Computed values

At the r²SCAN on HSE06 geometries level, an O vacancy (VO) in monoclinic ZrO<sub>2</sub> (charge -1, spin 1/2, on the O site with 4 Zr at a mean 2.21 Å, about C1 symmetry, nucleus: Zr with 6 O at 2.07 to 2.26 Å, 3.43 Å from the atom with the most spin) (remark: not checked against measurements) shows an e²qQ/h (⁹¹Zr) of -35.3 MHz.